Simulation summary

- Hf2Co6B in Fm-3m, +1.5% biaxial strain in the (001) plane: PBEsol net magnetization 0.25 μB/atom